Computed values

Within LDA on r²SCAN+rVV10 geometries, ferroelectric t-PbTiO3(001) (P4mm) between (001)-oriented platinum plates with no voltage across them (17 cation planes thick, ending in TiO2, at -2% biaxial strain, fcc Pt strained to fit the film, abrupt single-domain model) (remark: the same calculation in r2SCAN+rVV10 missed its lab check; includes any change in the interface's bonding) is found to have an electron barrier change ΔΦ_n upon polarization switching (away from the electrode minus toward it) of -0.24 eV.
a ferroelectric Pca2_1 HfO2(111) film sandwiched between Ru(0001) electrodes under short-circuit conditions (6 cation planes thick, hcp Ru strained to fit the film, abrupt single-domain model, polarization counted from cubic fluorite) was studied in TASK on r²SCAN+rVV10 geometries (remark: the same calculation in r2SCAN+rVV10 missed its lab check; includes any change in the interface's bonding), where its electron barrier change ΔΦ_n upon polarization switching (away from the electrode minus toward it) equals -0.22 eV.
the short-circuited TiN(111)/Pca2_1-HfO2(001)/TiN(111) heterostructure with each electrode terminated by its Ti plane (6 cation planes thick, rock-salt TiN strained to fit the film, abrupt single-domain model, polarization counted from cubic fluorite) was studied in PBEsol on r²SCAN+rVV10 geometries (remark: the same calculation in r2SCAN+rVV10 missed its lab check; the film is so thin that its interfaces distort its middle; includes any change in the interface's bonding), where its electron barrier change ΔΦ_n upon polarization switching (away from the electrode minus toward it) equals -0.09 eV.
a shorted capacitor of wurtzite Al0.75Sc0.25N (0001) between B-ended ZrB2(0001) electrodes (8 cation planes thick, ordered alloy with zigzag chains of the rarer cation, AlB2-type ZrB2 strained to fit the film, abrupt single-domain model) was studied in LDA on r²SCAN+rVV10 geometries (remark: the same calculation in r2SCAN+rVV10 missed its lab check; includes any change in the interface's bonding), where its electron barrier change ΔΦ_n upon polarization switching (away from the electrode minus toward it) equals -1.08 eV.
the short-circuited NbN(111)/Pca2_1-Hf0.5Zr0.5O2(001)/NbN(111) heterostructure with each electrode terminated by its Nb plane (8 cation planes thick, ordered alloy, rock-salt NbN strained to fit the film, abrupt single-domain model, polarization counted from cubic fluorite) was studied in RPBE on r²SCAN+rVV10 geometries (remark: the same calculation in r2SCAN+rVV10 missed its lab check; an electrode reconstructed; a band edge may be pinned at the Fermi level; includes any change in the interface's bonding), where its electron barrier change ΔΦ_n upon polarization switching (away from the electrode minus toward it) equals 0.55 eV.
a short-circuited metal-insulator-metal stack (metal: Pt(111), insulator: wurtzite Al0.67Sc0.33N(0001)) (8 cation planes thick, ordered alloy with zigzag chains of the rarer cation, at -1% biaxial strain, fcc Pt strained to fit the film, abrupt single-domain model) was studied in PBEsol with a finer k-mesh on r²SCAN+rVV10 geometries (remark: the same calculation in r2SCAN+rVV10 missed its lab check; includes any change in the interface's bonding), where its electron barrier change ΔΦ_n upon polarization switching (away from the electrode minus toward it) equals -0.34 eV.
Within LDA on r²SCAN+rVV10 geometries, tetragonal (P4mm) BaTiO3(001) sandwiched between RuO2-terminated SrRuO3(001) electrodes under short-circuit conditions (17 cation planes thick, ending in BaO, cubic perovskite SrRuO3 strained to fit the film, abrupt single-domain model, with Ca in place of all the outermost cations at its top interface, at the bottom electrode) (remark: the same calculation in r2SCAN+rVV10 missed its lab check; sensitive to spin; a band edge may be pinned at the Fermi level; a band edge is near the Fermi level in r2SCAN+rVV10, so carriers may spill into the film; includes any change in the interface's bonding) is found to have an electron barrier change ΔΦ_n upon polarization switching (away from the electrode minus toward it) of 0.73 eV.
a ferroelectric Pca2_1 Hf0.5Zr0.5O2(001) film sandwiched between Mo(110) electrodes under short-circuit conditions (8 cation planes thick, ordered alloy, bcc Mo strained to fit the film, abrupt single-domain model, polarization counted from cubic fluorite, with 1 O added for each outermost cation at its top interface, at the bottom electrode) was studied in LDA on r²SCAN+rVV10 geometries (remark: the same calculation in r2SCAN+rVV10 missed its lab check; includes any change in the interface's bonding), where its electron barrier change ΔΦ_n upon polarization switching (away from the electrode minus toward it) equals 0.17 eV.
a ferroelectric Pca2_1 Hf0.5Zr0.5O2(111) film sandwiched between Ru(0001) electrodes under short-circuit conditions (6 cation planes thick, ordered alloy, hcp Ru strained to fit the film, abrupt single-domain model, polarization counted from cubic fluorite, with La in place of all the outermost cations and 1/2 O removed for each outermost cation at its top interface, at the top electrode) was studied in RPBE on r²SCAN+rVV10 geometries (remark: the same calculation in r2SCAN+rVV10 missed its lab check; includes any change in the interface's bonding), where its electron barrier change ΔΦ_n upon polarization switching (away from the electrode minus toward it) equals 0.24 eV.
Within RPBE on r²SCAN+rVV10 geometries, polar o-phase (Pca21) Hf0.5Zr0.5O2(001) with CoSi2(110) top and bottom contacts shorted together (8 cation planes thick, ordered alloy, fluorite-type CoSi2 strained to fit the film, abrupt single-domain model, polarization counted from cubic fluorite) (remark: the same calculation in r2SCAN+rVV10 missed its lab check; includes any change in the interface's bonding) is found to have an electron barrier change ΔΦ_n upon polarization switching (away from the electrode minus toward it) of -0.10 eV.
Within r²SCAN+rVV10, a ferroelectric Pca2_1 Hf0.5Zr0.5O2(001) film sandwiched between W(110) electrodes under short-circuit conditions (8 cation planes thick, ordered alloy, bcc W strained to fit the film, abrupt single-domain model, polarization counted from cubic fluorite, with 1/2 N added for each outermost cation at its top interface, at the top electrode) (remark: this method missed its lab check; includes any change in the interface's bonding) is found to have an electron barrier change ΔΦ_n upon polarization switching (away from the electrode minus toward it) of -0.04 eV, a change in electron Schottky barrier height on polarization reversal, scaled to a thick film (P away from minus toward the electrode) of -0.04 eV and an effective screening length of the electrodes of -0.003 Å.
Within PBEsol with a finer k-mesh on r²SCAN+rVV10 geometries, t-BaTiO3(001) (space group P4mm) between Ir-terminated IrAl(001) electrodes in short circuit (16 cation planes thick, ending in TiO2 below and BaO above, CsCl-type IrAl strained to fit the film, abrupt single-domain model, at the bottom electrode) (remark: the same calculation in r2SCAN+rVV10 missed its lab check; the electrode is strained by up to 6.2%; a band edge may be pinned at the Fermi level; carriers spilled into the film in r2SCAN+rVV10, so barriers and fields reflect a pinned band edge, not the interface; includes any change in the interface's bonding) is found to have an electron barrier change ΔΦ_n upon polarization switching (away from the electrode minus toward it) of 0.35 eV.
Within PBEsol with a finer k-mesh on r²SCAN+rVV10 geometries, the short-circuited MoN(0001)/Pca2_1-ZrO2(001)/MoN(0001) heterostructure with each electrode terminated by its N plane (8 cation planes thick, NiAs-type MoN strained to fit the film, abrupt single-domain model, polarization counted from cubic fluorite) (remark: the same calculation in r2SCAN+rVV10 missed its lab check; the electrode is strained by up to 7.6%; an electrode reconstructed; includes any change in the interface's bonding) is found to have an electron barrier change ΔΦ_n upon polarization switching (away from the electrode minus toward it) of -1.34 eV.
a Pca2_1 HfO2(001) ferroelectric capacitor with Si-terminated CoSi2(001) electrodes under short-circuit boundary conditions (8 cation planes thick, fluorite-type CoSi2 strained to fit the film, abrupt single-domain model, polarization counted from cubic fluorite) was studied in PBEsol with a finer k-mesh on r²SCAN+rVV10 geometries (remark: the same calculation in r2SCAN+rVV10 missed its lab check; the electrode is strained by up to 5.6%; includes any change in the interface's bonding), where its electron barrier change ΔΦ_n upon polarization switching (away from the electrode minus toward it) equals 0.07 eV.
a short-circuited metal-insulator-metal stack (metal: Pd(110), insulator: wurtzite AlN(0001)) (8 cation planes thick, fcc Pd strained to fit the film, abrupt single-domain model) was studied in PBEsol on r²SCAN+rVV10 geometries (remark: the same calculation in r2SCAN+rVV10 missed its lab check; includes any change in the interface's bonding), where its electron barrier change ΔΦ_n upon polarization switching (away from the electrode minus toward it) equals 0.82 eV.
Within PBEsol on r²SCAN+rVV10 geometries, ferroelectric t-BaTiO3(001) (P4mm) between (001)-oriented silver plates with no voltage across them (17 cation planes thick, ending in TiO2, fcc Ag strained to fit the film, abrupt single-domain model) (remark: the same calculation in r2SCAN+rVV10 missed its lab check; sensitive to the k-mesh; sensitive to spin; carriers spilled into the film in r2SCAN+rVV10, so barriers and fields reflect a pinned band edge, not the interface; includes any change in the interface's bonding) is found to have an electron barrier change ΔΦ_n upon polarization switching (away from the electrode minus toward it) of 0.06 eV.
Within PBEsol with a finer k-mesh on r²SCAN+rVV10 geometries, a capacitor stack at 0 V (film: wurtzite AlN (0001), both electrodes: N-terminated MoN (0001)) (8 cation planes thick, NiAs-type MoN strained to fit the film, abrupt single-domain model) (remark: the same calculation in r2SCAN+rVV10 missed its lab check; an electrode reconstructed; includes any change in the interface's bonding) is found to have an electron barrier change ΔΦ_n upon polarization switching (away from the electrode minus toward it) of -0.71 eV.
Within PBEsol on r²SCAN+rVV10 geometries, a shorted capacitor of wurtzite GaN (0001) between N-ended TiN(111) electrodes (8 cation planes thick, rock-salt TiN strained to fit the film, abrupt single-domain model) (remark: the same calculation in r2SCAN+rVV10 missed its lab check; the electrode is strained by up to 6.6%; an electrode reconstructed; sensitive to the k-mesh; includes any change in the interface's bonding) is found to have an electron barrier change ΔΦ_n upon polarization switching (away from the electrode minus toward it) of 0.11 eV.
a shorted capacitor of tetragonal (P4mm) PbTiO3 (001) between Rh-ended RhAl(001) electrodes (16 cation planes thick, ending in TiO2 below and PbO above, CsCl-type RhAl strained to fit the film, abrupt single-domain model, at the top electrode) was studied in RPBE on r²SCAN+rVV10 geometries (remark: the same calculation in r2SCAN+rVV10 missed its lab check; the electrode is strained by up to 7.8%; carriers spilled into the film in r2SCAN+rVV10, so barriers and fields reflect a pinned band edge, not the interface; includes any change in the interface's bonding), where its electron barrier change ΔΦ_n upon polarization switching (away from the electrode minus toward it) equals 0.17 eV.
Within RPBE on r²SCAN+rVV10 geometries, a capacitor stack at 0 V (film: wurtzite Al0.67Sc0.33N (0001), both electrodes: B-terminated ZrB2 (0001)) (8 cation planes thick, ordered alloy with zigzag chains of the rarer cation, AlB2-type ZrB2 strained to fit the film, abrupt single-domain model) (remark: the same calculation in r2SCAN+rVV10 missed its lab check; includes any change in the interface's bonding) is found to have an electron barrier change ΔΦ_n upon polarization switching (away from the electrode minus toward it) of -1.04 eV.
Within r²SCAN+rVV10, a shorted capacitor of polar (Pca21) Hf0.5Zr0.5O2 (111) between Cr(111) electrodes (6 cation planes thick, ordered alloy, bcc Cr strained to fit the film, abrupt single-domain model, polarization counted from cubic fluorite) (remark: this method missed its lab check; the electrode is strained by up to 6.0%; sensitive to spin; includes any change in the interface's bonding) is found to have an electron barrier change ΔΦ_n upon polarization switching (away from the electrode minus toward it) of -0.42 eV, a change in electron Schottky barrier height on polarization reversal, scaled to a thick film (P away from minus toward the electrode) of -0.34 eV and an effective screening length of the electrodes of -0.047 Å.
a Pca2_1 HfO2(111) ferroelectric capacitor with N-terminated VN(111) electrodes under short-circuit boundary conditions (6 cation planes thick, rock-salt VN strained to fit the film, abrupt single-domain model, polarization counted from cubic fluorite) was studied in r²SCAN+rVV10 (remark: this method missed its lab check; the electrode is strained by up to 7.3%; an electrode reconstructed; sensitive to the k-mesh; sensitive to spin; includes any change in the interface's bonding), where its electron barrier change ΔΦ_n upon polarization switching (away from the electrode minus toward it) equals -0.20 eV, its change in electron Schottky barrier height on polarization reversal, scaled to a thick film (P away from minus toward the electrode) equals -0.19 eV and its effective screening length of the electrodes equals -0.026 Å.
Within PBEsol with a finer k-mesh on r²SCAN+rVV10 geometries, a short-circuited metal-insulator-metal stack (metal: Al(111), insulator: wurtzite Al0.67Sc0.33N(0001)) (6 cation planes thick, ordered alloy with zigzag chains of the rarer cation, fcc Al strained to fit the film, abrupt single-domain model) (remark: the same calculation in r2SCAN+rVV10 missed its lab check; the film is so thin that its interfaces distort its middle; an electrode reconstructed; includes any change in the interface's bonding) is found to have an electron barrier change ΔΦ_n upon polarization switching (away from the electrode minus toward it) of -0.18 eV.
a ferroelectric Pca2_1 HfO2(001) film sandwiched between Ag(111) electrodes under short-circuit conditions (8 cation planes thick, fcc Ag strained to fit the film, abrupt single-domain model, polarization counted from cubic fluorite) was studied in RPBE on r²SCAN+rVV10 geometries (remark: the same calculation in r2SCAN+rVV10 missed its lab check; includes any change in the interface's bonding), where its electron barrier change ΔΦ_n upon polarization switching (away from the electrode minus toward it) equals 0.36 eV.